Calculated properties

Li2Sc3P3S in R3m was studied in r2SCAN meta-GGA, where its V/N equals 18 Å3/atom.

Within r2SCAN meta-GGA, LiScBeP2 in P3m1 is found to have a total magnetic moment per atom of 0.0 μ_B/atom.

Within r²SCAN+DMFT at 600 K with a fixed double counting, paramagnetic, WFe2Be in Fm-3m (double counting: fixed, bands: r2scan, kelvin: 600) is found to have a largest persistent on-site moment along one axis in the paramagnetic DMFT solution of 0.07 Bohr magnetons and a largest equal-time local moment along one axis in DMFT of 1.61 Bohr magnetons.

Within r²SCAN+rVV10, Ba2TeF2 in I4/mmm is found to have a V/N of 26 Å3/atom.

MnPdGe2 in C2/m was studied in r2SCAN meta-GGA, where its volumetric mass density equals 7.84 g/cc, its cohesive energy (E_coh) equals 3.97 eV per atom and its D(E_F) equals 0.305 per eV per atom.

CsPt2In in C2/c was studied in r2SCAN meta-GGA, where its ΔE_f equals -0.1 eV per atom.

Within r²SCAN+rVV10, Al2MoO6 in P21/c is found to have a ΔE_f of -2.8 eV per atom.

CaNiC in P21/m (spin-paired calculation) was studied in r2SCAN meta-GGA, where its volumetric mass density equals 4.15 g/cc, its cohesive energy (E_coh) equals 4.84 eV per atom and its D(E_F) equals 0.468 per eV per atom.

Pt3S2 in Pnnm was studied in r²SCAN+rVV10, where its ΔE_f equals -0.4 eV per atom.

PtAu2ZrO5 in Pm was studied in r2SCAN meta-GGA, where its ΔE_f equals -1.4 eV per atom.

ErZn2 in P6/mmm was studied in r2SCAN meta-GGA, where its V/N equals 19 Å3/atom.

MnInAl2 in Cmcm was studied in r2SCAN meta-GGA, where its ΔE_f equals -0.2 eV per atom.

Sr4NiRuO8 in Cmmm was studied in r2SCAN meta-GGA (remark: the magnetic order is undecided), where its total magnetic moment per atom equals 0.3 μ_B/atom.

Within r²SCAN+rVV10, InAlNbTe5 in P21 (remark: the magnetic order is undecided) is found to have a total magnetic moment per atom of 0.1 μ_B/atom.

Within r²SCAN+rVV10, TiSbTe4 in P3 (remark: the magnetic order is undecided) is found to have a total magnetic moment per atom of 0.0 μ_B/atom.

Within the RPA on a second structure type (on r²SCAN's orbitals), ZrAuIn in F-43m (type: ZrBeSi) is found to have a relative energy ΔE of the ZrBeSi structure type (RPA) of 37 meV/atom.

NiGaO3 in R3m was studied in r²SCAN+U, where its total magnetic moment per atom equals 0.2 μ_B/atom.

Within r²SCAN+U, MnFe3O2(PO4)2 in P-1 (remark: not an altermagnet) is found to have a maximum spin polarization of the current over all directions of 0.00 %, a maximum altermagnetic spin splitting of 0.00 eV and an avg. altermagnetic splitting ΔE_avg of 0.000 eV.

Within r2SCAN meta-GGA, YRhSb in Pnma is found to have a total magnetic moment per atom of 0.0 μ_B/atom.

A (0001) slab of Li2NiMo3N6 in P63/mcm was studied in r2SCAN meta-GGA, where its surface energy σ equals 1.7 J/m².

Within HSE06 hybrid DFT, CdCr2Te4 in Fd-3m is found to have a computed direct band gap of 0.77 eV.

Within r2SCAN meta-GGA, Mn2BiSb in Pmmn is found to have a magnetization μ_0M (r2SCAN) of 0.98 T, a μ0H_a (r2SCAN, self-consistent) of 6.0 T, an upper bound on (BH)_max from self-consistent r2SCAN of 190 kJ/m³ and a κ (magnetic hardness, r2SCAN, self-consistent) of 1.75.

Within r²SCAN+U+rVV10, CsBaYAl2V8Si14O46 in P1 (remark: the magnetic order is undecided) is found to have a highest magnetic moment on any atom of 1.54 Bohr magnetons, a magnetization of 0.04 T and an energy change from FM to the most stable non-FM ordering of -6 meV per magnetic atom.

Ta7BiP in Amm2 was studied in r²SCAN+rVV10, where its V/N equals 18 Å3/atom.

Within r²SCAN+U, CuB2O4 (copper metaborate) in I-4 is found to have a computed bandgap energy of 2.1 eV. Experimentally, CuB2O4 (I-42d) has an optical gap of 3.8 eV (onset of charge-transfer absorption; weaker crystal-field absorption at 1.35-2.5 eV).

Within r2SCAN meta-GGA, a (11-22) slab of AgGaS2 (silver gallium sulfide) in P63/mmc (remark: perhaps lowered by a distortion) is found to have a surface energy σ of 0.2 J/m².

Within r2SCAN meta-GGA, CrAu7Bi in Amm2 is found to have a volumetric mass density of 15.89 g/cc, an energy relative to competing phases of 36 meV/atom, a cohesive energy (E_coh) of 3.31 eV per atom and a D(E_F) of 0.36 per eV per atom.

Within r2SCAN meta-GGA, a (11-2) slab of Na2Se2O7 in C2/c is found to have a surface energy σ of 0.3 J/m².

Ti2MoN4 in Cmcm was studied in r2SCAN meta-GGA, where its volumetric mass density equals 5.59 g/cc, its cohesive energy (E_coh) equals 6.20 eV per atom and its D(E_F) equals 0.01 per eV per atom.

CaFe2O3 in Pmmn was studied in r²SCAN+U, where its shear modulus equals 31 GPa and its Young's modulus equals 81 GPa.

Within r²SCAN+rVV10, Nb5S8 in P312 (remark: the magnetic order is undecided) is found to have a total magnetic moment per atom of 0.0 μ_B/atom.

Within r2SCAN meta-GGA, MgFe2Ir4Al in P4/mmm is found to have a V/N of 14 Å3/atom.